Simulation summary

Hf1 N4 Ti2 Zr1 (P4/mmm) by PET-OMat-S (machine-learned potential) -> Voigt–Reuss–Hill shear modulus 137.9 GPa, polycrystalline Young's modulus (Hill) 351.1 GPa, c11 433.7 GPa, c12 204.7 GPa, c13 131.2 GPa, c33 518.9 GPa
Bi2 La1 Sr3 (Immm) by SevenNet-0 (machine-learned potential) -> Voigt–Reuss–Hill shear modulus 9.09 GPa, polycrystalline Young's modulus (Hill) 24.31 GPa, ω_max(Γ) of the simulation cell 106.3 cm-1, enthalpy of mixing ΔH_mix from the I4/mmm end members Sr2Bi and La2Bi 25.78 meV atom⁻¹, Poisson's ratio (Hill) 0.337, longitudinal sound speed in the polycrystalline material 2.527 km s⁻¹
KNa3Cl4 (Pm-3m) by PET-OMAD-S (machine-learned potential) -> Voigt–Reuss–Hill shear modulus 13.13 GPa, polycrystalline Young's modulus (Hill) 33.09 GPa, ω_max(Γ) of the simulation cell 235.6 cm-1, Poisson's ratio (Hill) 0.260, longitudinal sound speed in the polycrystalline material 4.385 km s⁻¹, polycrystalline transverse sound velocity 2.496 km s⁻¹
La4 O4 S1 Se1 (C2/m) by PBEsol -> Voigt–Reuss–Hill shear modulus 52.03 GPa, polycrystalline Young's modulus (Hill) 133.8 GPa, ω_max(Γ) of the simulation cell 454.5 cm-1, enthalpy of mixing ΔH_mix from the P-3m1 end members La2O2S and La2O2Se 4.677 meV atom⁻¹, Poisson's ratio (Hill) 0.286, longitudinal sound speed in the polycrystalline material 5.304 km s⁻¹
PtGeO2 (R-3m) by PET-OMat-S (machine-learned potential) -> Voigt–Reuss–Hill shear modulus 42.81 GPa, polycrystalline Young's modulus (Hill) 116.6 GPa, c11 160.8 GPa, c12 101.2 GPa, c13 116.7 GPa, c33 374.8 GPa
As1 Ba2 Mg4 Sb3 (Cm) by PET-OMAD-S (machine-learned potential) -> Voigt–Reuss–Hill shear modulus 25.10 GPa, polycrystalline Young's modulus (Hill) 61.95 GPa, ω_max(Γ) of the simulation cell 263.7 cm-1, enthalpy of mixing ΔH_mix from the P-3m1 end members BaMg2Sb2 and BaMg2As2 10.64 meV atom⁻¹, Poisson's ratio (Hill) 0.234, longitudinal sound speed in the polycrystalline material 4.030 km s⁻¹
Al1 Ga1 Sb2 (R3m) by PBEsol -> Voigt–Reuss–Hill shear modulus 29.89 GPa, polycrystalline Young's modulus (Hill) 75.41 GPa, c11 97.66 GPa, c12 32.80 GPa, c13 27.47 GPa
Al1 As3 Ga2 (I-4m2) by PET-OMAD-S (machine-learned potential) -> Voigt–Reuss–Hill shear modulus 36.84 GPa, polycrystalline Young's modulus (Hill) 92.91 GPa, Poisson's ratio (Hill) 0.261, empirical Vickers hardness estimate 5.562 GPa, longitudinal sound speed in the polycrystalline material 4.897 km s⁻¹, polycrystalline transverse sound velocity 2.785 km s⁻¹
alpha-molybdenum diboride by PET-MAD-S 1.6 (machine-learned potential) -> Voigt–Reuss–Hill shear modulus 142.4 GPa, polycrystalline Young's modulus (Hill) 350.9 GPa, c11 463.4 GPa, c12 88.84 GPa, c13 153.2 GPa, c33 279.8 GPa; vs measured: MoB2 (phase not stated): Young's modulus = 569 GPa
zinc silicon nitride (R3m), (11-20) biaxial strain, ε = +1.5% by PBEsol -> Voigt–Reuss–Hill shear modulus 92.04 GPa, polycrystalline Young's modulus (Hill) 233.0 GPa, strain energy 4.835 meV atom⁻¹, average in-plane stress (σxx + σyy)/2 (tensile > 0) 5.423 GPa, Poisson's ratio (Hill) 0.266
Cd1 S1 Se2 Zn2 (I-4m2) by PET-OMat-S (machine-learned potential) -> Voigt–Reuss–Hill shear modulus 23.74 GPa, polycrystalline Young's modulus (Hill) 62.18 GPa, c11 91.54 GPa, c12 25.11 GPa, c13 44.78 GPa, c33 77.58 GPa
C1 Se3 Zn1 (R-3c) by MACE-MPA-0+D3(BJ) (machine-learned potential) -> Voigt–Reuss–Hill shear modulus 15.62 GPa, polycrystalline Young's modulus (Hill) 42.31 GPa, c11 80.15 GPa, c12 46.41 GPa, c13 34.01 GPa, c33 57.65 GPa
Ga1 H1 Sn1 Sr1 (P3m1), under uniaxial strain of +1.5% in the [0001] direction by PBEsol -> Voigt–Reuss–Hill shear modulus 32.52 GPa, polycrystalline Young's modulus (Hill) 77.77 GPa, c11 115.0 GPa, c12 29.72 GPa, c13 18.58 GPa
As2 B1 Ga1 (R3m) by PET-OMAD-S (machine-learned potential) -> Voigt–Reuss–Hill shear modulus 53.45 GPa, polycrystalline Young's modulus (Hill) 133.3 GPa, c11 155.7 GPa, c12 47.66 GPa, c13 46.04 GPa, c33 204.0 GPa
zircon (ZrSiO4), at a pressure of 20 GPa by PBEsol -> Voigt–Reuss–Hill shear modulus 111.3 GPa, polycrystalline Young's modulus (Hill) 298.1 GPa, c11 562.7 GPa, c12 132.2 GPa, c13 210.1 GPa; vs measured: ZrSiO4 (zircon, I41/amd) at ambient pressure: shear modulus = 109 GPa (single crystal, 298 K, isotropic average, nonmetamict), Young's modulus = 206 GPa, C11 = 424.3 GPa (single crystal, 298 K, nonmetamict), C12 = 69.2 GPa, C13 = 154.2 GPa (single crystal, 298 K)
Ga4 Sr1 (Fmmm) by PET-OMAD-S (machine-learned potential) -> Voigt–Reuss–Hill shear modulus 15.44 GPa, polycrystalline Young's modulus (Hill) 42.13 GPa, c11 64.14 GPa, c12 49.86 GPa, c13 35.82 GPa, c33 97.08 GPa